Calculated properties

At the PBE0-D3(BJ)/SMD//B3LYP-D4 level, the reaction of HCl with Si(OSiH3)3–OH (model compound for SiO2) that cleaves the Si–O linkage in aqueous solution (adduct-free direct pathway, 1 M etchant as a preformed complex, 3 added explicit waters) (remark: this method missed its lab check) shows a largest free energy barrier at 25 °C measured from the reactants or any preceding minimum of 88.1 kJ mol⁻¹ and a log₁₀(k_TST/s⁻¹) per bond (25 °C, [preassociated etchant] = 1 M) of -2.6.